Computed values

| Compound | Space group | Case | Functional | Remark | Result |
|---|---|---|---|---|---|
| BaEuNi4P4 | C2/m | ε_biax = +2.4% in the (100) plane, all other strains zero | DFT (PBEsol) | doubtful | density of electronic states g(E) within roughly 0.2 eV on either side of the Fermi level 0.874 states/eV per atom; electron spin polarization in an energy window around E_F 19.79 % |
| CuCdAsBr | - | sheet | r2SCAN+D3(BJ) | - | density of electronic states g(E) within roughly 0.2 eV on either side of the Fermi level 0.231 states/eV per atom |
| Mn2Fe3CoNi4 | P4mm | - | r2SCAN meta-GGA | - | density of electronic states g(E) within roughly 0.2 eV on either side of the Fermi level 0.614 states/eV per atom; electron spin polarization in an energy window around E_F -46.31 %; largest atomic spin magnetic moment 3.548 μB |
| HfTiO2 | R-3m | - | DFT (PBEsol) | - | density of electronic states g(E) within roughly 0.2 eV on either side of the Fermi level 0.621 states/eV per atom; average Fermi velocity 4.074 10⁵ m/s |
| Co2InP | P21 | - | r2SCAN meta-GGA | doubtful: the average over energy may be far from the value at the Fermi level itself, and can even change the other way | density of electronic states g(E) within roughly 0.2 eV on either side of the Fermi level 0.320 states/eV per atom |
| PtNiSi4 | R-3m | - | DFT (PBEsol) | - | density of electronic states g(E) within roughly 0.2 eV on either side of the Fermi level 0.322 states/eV per atom |
| AuNiB | Pmn21 | on the lattice of PdNiB | LDA (VWN) | - | density of electronic states g(E) within roughly 0.2 eV on either side of the Fermi level 0.235 states/eV per atom |
| CsLaAl2Ge2 | Pmm2 | - | DFT-LDA | - | density of electronic states g(E) within roughly 0.2 eV on either side of the Fermi level 0.638 states/eV per atom |
| ZrN | F-43m | - | DFT (PBE) | - | density of electronic states g(E) within roughly 0.2 eV on either side of the Fermi level 0.352 states/eV per atom; average Fermi velocity 6.606 10⁵ m/s |
| TiNi2In | Fm-3m | - | vdW-DF-C09 | - | density of electronic states g(E) within roughly 0.2 eV on either side of the Fermi level 0.865 states/eV per atom; average Fermi velocity 2.907 10⁵ m/s |
| Si4GeC3 | P-43m | +0.5% uniaxial deformation along [111] | DFT (PBEsol) | doubtful | density of electronic states g(E) within roughly 0.2 eV on either side of the Fermi level 0.115 states/eV per atom |
| Ti2CS2 | I4/mmm | at 2 GPa | PBE+D3(BJ) | doubtful | density of electronic states g(E) within roughly 0.2 eV on either side of the Fermi level 0.268 states/eV per atom |
| IrNiGeSi | Pm | cell parameters taken from CoNiGeSi | DFT-LDA | - | density of electronic states g(E) within roughly 0.2 eV on either side of the Fermi level 0.368 states/eV per atom |
| AgCuCoSn | F-43m | - | r2SCAN meta-GGA | - | density of electronic states g(E) within roughly 0.2 eV on either side of the Fermi level 0.306 states/eV per atom; average Fermi velocity 7.802 10⁵ m/s; electron spin polarization in an energy window around E_F -18.95 %; largest atomic spin magnetic moment 1.741 μB |
| Ga2Al2N3Sb | P3m1 | - | LAK | - | density of electronic states g(E) within roughly 0.2 eV on either side of the Fermi level 0.125 states/eV per atom |
| BaRu2Sb2S | P4/mmm | - | DFT (PBE) | - | density of electronic states g(E) within roughly 0.2 eV on either side of the Fermi level 0.821 states/eV per atom; electron spin polarization in an energy window around E_F -9.54 %; largest atomic spin magnetic moment 0.610 μB |